formula; case; method; remark; result
gas-phase dissociation WO(NMe2)2⁺ → W(NMe2)2 + O⁺; -; ωB97M-V//ωB97X-D3(BJ); "not checked against measurements; a ground state's spin is unsure"; fragmentation energy at 0 K 15.14 eV
HCOO adsorbed on the Ir(111) surface; -; rev-vdW-DF2; -; "shortest interfacial O–Ir bond, adsorbate O to surface Ir 2.10 Å; d_O–C of the adsorbed species 1.27 Å; d_C–H of the adsorbed species 1.10 Å"
the gas-phase ion-pair formation e⁻ + GeClBr → GeCl⁺ + Br⁻ + e⁻; -; r²SCAN-D4//ωB97X-D3(BJ); not checked against measurements; thermochemical onset at 0 K 7.71 eV
amorphous Ga-Zn oxide (Ga:Zn = 5:1); "O atom (bonded to 1 Ga and 3 Zn; 2.69 Å from the defect) at an O vacancy (charge +2; the missing O was bonded to 3 Ga and 1 Zn; nearest metals Ga at 2.1 Å, Ga at 2.3 Å, Ga at 2.8 Å, Zn at 2.9 Å and Ga at 3.1 Å)"; r²SCAN; "such values missed their lab check; a learned potential made the glass; includes a lasting rearrangement of the glass"; "¹⁷O NMR quadrupolar coupling parameter C_Q -2.71 MHz; asymmetry parameter of the nuclear quadrupole interaction 0.73"
bare a-InGaZnO₄ surface; "F atom (bonded to B; one of 2 alike) of intact adsorbed BF3, surface concentration Γ = 0.86 nm⁻²"; r²SCAN ΔSCF on r²SCAN+rVV10 geometries; "its lab check passed, but had no case like this; one small patch, and a learned potential made the glass"; F 1s binding energy (referenced to the vacuum level of the adsorbate-free surface, calibrated to one measured line) 691.73 eV
gas-phase reaction Cu(NEt2) → CuH + EtN=CHMe; -; ωB97M-V//PBE0-D3(BJ); not checked against measurements; "reaction enthalpy ΔHr at T = 298 K 48.2 kJ/mol; reaction Gibbs energy, ΔrG, at T = 298 K and p = 1 bar 2 kJ/mol; reaction Gibbs energy, ΔrG, at T = 500 K and p = 1 bar -30 kJ/mol; reaction Gibbs energy, ΔrG, at T = 700 K and p = 1 bar -62 kJ/mol"
initial complex formed between Ru(C₆H₆) and NH₃ in the gas phase before the oxidative-addition step that yields RuH(C₆H₆)(NH₂); triplet state; ωB97M-V//ωB97X-D3(BJ) (ωB97X-V for some structures); not checked against measurements; enthalpy relative to the separated reactants at 298 K -91.1 kJ/mol
a-In–Ga–Zn–O with cation ratio In:Ga:Zn = 5:1:6; "O atom (neighbours In at 2.09 Å (which has 4 O), In at 2.15 Å (5 O), In at 2.21 Å (5 O), In at 2.44 Å (6 O); 1.77 Å from the defect) at an O vacancy (charge +2; the missing O was bonded to 4 In; nearest metals In at 1.7 Å, In at 2.1 Å, In at 2.3 Å, In at 2.5 Å and Zn at 3.2 Å), 1 eV broadening, energies calibrated against the measured ZnO peak"; r²SCAN with a full core hole; "such values missed their lab check; a learned potential made the glass; includes a lasting rearrangement of the glass"; O K-edge XAS peak position (5th of 5 peaks) 544.5 eV
one Cu atom on free-standing monolayer 1H-MoS2 with a 21.8° tilt boundary of pentagons and heptagons, with S-S bonds; -; RPBE on r²SCAN+rVV10 geometries; "not checked against measurements; leaving the opening costs more"; energy barrier for passing through the monolayer from the landing site 0.32 eV
the reaction CH3CCH3* + O* → CH3CCH2* + OH* on W(110); -; r²SCAN+rVV10//rev-vdW-DF2; not checked against measurements; ΔEr (each adsorbed species calculated separately) 0.11 eV
clean CoSi₂(111) terminated by a Si-Co-Si trilayer; full inhibitor layer of (dimethylamino)trimethylsilane (bound by SiMe3(NMe2) → SiC5H14N* + H*), 1.10 nm² supercell, coverage of 2.7 molecules/nm²; r²SCAN+rVV10; -; "maximum opening diameter after the weakest-bound molecule is lost 3.6 Å; A_vdW/A_surface, with A_vdW the area covered by the molecules' van der Waals spheres 0.93; diameter of the largest gap in the layer 1.3 Å; mean z_top of the molecules above the surface 6.5 Å"
aqueous cleavage of the Hf-O bond of Hf(OH)3-OAl(OH)2(H2O) (a cluster model of doped or mixed HfO2) by F⁻; extra explicit waters: 3, etchant: 1 M, path: new group binds to the metal first; ωB97M-V/SMD//B3LYP-D4; "this method missed its lab check; the change with temperature is unreliable; the metal has fewer neighbors than in many solids, so may react far more easily than its film; the metal may hold too few waters; ωB97M-V's barriers on metals are below measured ones; forms with a further bridge, which can be much lower, were left out"; "Gibbs energy of activation at 80 °C taken as the largest increase from the reactants or any preceding minimum 58.5 kJ/mol; log10 k (Eyring, per bond, k in s⁻¹, 80 °C, 1 M etchant) 4.2"
amorphous Al2O3 with 7.2 OH per nm²; "reaction O-H* + MoCl5 → O-MoCl4* + HCl at a full inhibitor layer of methanethiol (bound by MeSH + OH* → CH3S* + H2O; 4.5 per nm²), less one molecule per cell,, 1.11 nm² cell"; r²SCAN+rVV10; "not checked against measurements; an unconfirmed saddle; one patch of a glass that a learned potential made; the slab has a lower form"; "transition-state energy relative to the separated reactants 0.38 eV; Ea from the adsorbed state 2.06 eV; transition-state destabilization by the inhibitor (positive if raised), inhibited minus uninhibited surface at their respective best sites 1.69 eV"
Pt(111)-(2×2) with 0.25 ML of O in fcc sites; "surface Pt atom (bonded to 12 Pt; 3.5 Å below the surface's top heavy atom; one of 16 alike)"; r²SCAN ΔSCF on r²SCAN+rVV10 geometries; -; "Pt 4f7/2 binding energy (referenced to the Fermi level, calibrated to one measured line) 70.99 eV; EB(Pt 4f7/2) − EB(substrate Pt 4f7/2) -0.07 eV; initial-state contribution to the Pt 4f7/2 core-level shift relative to the substrate peak -0.04 eV; final-state relaxation term in BE(Pt 4f7/2) − BE(substrate Pt 4f7/2) -0.03 eV"
GaN; nearest-neighbor Hᵢ–Fᵢ pair, charge +1, spin 1/2, about C1 symmetry, nucleus: N with 4 Ga at 1.93 to 1.96 Å, 2.56 Å from the atom with the most spin; r²SCAN on HSE06 geometries; "a lower, rearranged state exists; in a test radical the isotropic part was over 25% off the all-electron value"; "isotropic part of the nitrogen-14 hyperfine tensor 13.8 MHz; ¹⁴N anisotropic hyperfine constant b (A∥ = a + 2b) 4.46 MHz"
(benzene)(1,3-cyclohexadiene)ruthenium adsorbed on amorphous Si2N2O with 1.7 NH2, 3.4 OH and 3.4 NH per nm²; coverage 0.85 per nm², intact; RPBE-D3//r²SCAN+rVV10; "not checked against measurements; one small patch, and a learned potential made the glass; the surface is metastable, as it has a lower form"; adsorption energy, negative when adsorption is favourable -0.85 eV
BH₂N(C(CH₃)(NCH(CH₃)₂))(CH(CH₃)₂)* → BHN(C(CH₃)(NCH(CH₃)₂))(CH(CH₃)₂)* + H* on Co(0001); -; r²SCAN+rVV10//rev-vdW-DF2; "the same calculation in rev-vdW-DF2 missed its lab check; its magnetic state may differ from rev-vdW-DF2's"; "forward barrier Ea,fwd, referenced to the adsorbed reactant 0.53 eV; apparent activation barrier, referenced to the gas-phase reactant -2.13 eV"
p(2×2) asymmetric-dimer reconstruction of clean Si(100); "C atom (in C2H6N; bonded to 3 H and N; 1.7 Å above the adsorbate-free surface's top heavy atom) of reacted Sn(NMe2)4 (split into C6H18N3Sn (on Si) and C2H6N (on Si)), surface concentration Γ = 0.85 nm⁻²"; r²SCAN+rVV10; other products may be lower; "length of the shortest carbon–hydrogen bond 1.09 Å; longest C–H bond length 1.10 Å; carbon–nitrogen bond length 1.45 Å"
isolated system of one neutral neon atom and one neutral cobalt atom; lowest-energy state found, separate α and β spatial orbitals; scalar-relativistic r²SCAN; -; "expectation value of the total spin-squared operator S² at r = 1.6 Å 3.76; expectation value of the total spin-squared operator S² at r = 1.8 Å 3.76; expectation value of the total spin-squared operator S² at r = 2 Å 3.76; expectation value of the total spin-squared operator S² at r = 2.2 Å 3.76; expectation value of the total spin-squared operator S² at r = 2.4 Å 3.76; expectation value of the total spin-squared operator S² at r = 2.6 Å 3.76"
ZrO₂ in the tetragonal P42/nmc structure with Gd replacing 6.25% of the cations, charge-balanced by vacancies on 1.56% of the O sites; +3% biaxial strain relative to the polar phase's (001) plane, lowest-energy orientation for this phase, one Zr₃₀Gd₂O₆₃ SQS cell; r²SCAN+rVV10; "not checked against measurements; the tetragonal cell is distorted, and is tetragonal only on average"; "shortest pseudocubic lattice parameter 5.084 Å; intermediate pseudo-cubic cell parameter 5.240 Å; longest pseudocubic lattice parameter 5.435 Å"
the reaction MoH2Cp2* → MoHCp2* + H* on Si-terminated tetragonal MoSi2(112) precovered with 15.7 Si per nm²; 1.65 nm² cell; r²SCAN+rVV10//rev-vdW-DF2; "the same calculation in rev-vdW-DF2 missed its lab check on clean surfaces' barriers; the barrier may be far too high, as the path may not begin at the reactant's lowest pose; the search may have missed a lower arrangement of the layer; the layer is metastable"; apparent activation barrier, referenced to the gas-phase reactant -0.78 eV
an O vacancy in amorphous In-Zn oxide (In:Zn = 2:1); 168-atom sample no. 3; HISS + transition-state theory with r²SCAN prefactors; "a learned potential made the glass; not checked against measurements; the highest saddle's energy is only estimated; corrected for the glass's own relaxation; a lower path may be missing"; "log10 of the defect diffusion coefficient in cm²/s for charge state +2 at 100 °C -18.6; log10 of the defect diffusion coefficient in cm²/s for charge state +2 at 200 °C -14.9; log10 of the defect diffusion coefficient in cm²/s for charge state +2 at 300 °C -12.5; log10 of the defect diffusion coefficient in cm²/s for charge state +2 at 400 °C -10.7"
gaseous Nb(NH2); name: amidoniobium; ωB97M-V//ωB97X-D3(BJ); -; "Nb 5s weight in the hole orbital created by vertical ionization 74 %; Nb 4d weight in the hole orbital created by vertical ionization 21 %; proportion of the orbital losing an electron on vertical ionization that is not described by the free atoms' occupied shells 4 %; r.m.s. radius of the orbital that loses an electron on vertical ionisation 1.9 Å"
HI adsorbed on Si-terminated TaSi2(10-12) precovered with 6.5 I per nm²; 1.53 nm² cell; rev-vdW-DF2; "this method missed its lab check on clean surfaces; the surface itself rearranges; an adsorbed state may be short-lived; the search may have missed a lower arrangement of the layer"; "surface binding energy of the adsorbate, Eb (negative if bound) -0.29 eV; adsorption energy difference from the bare surface (positive if weaker) 0.05 eV"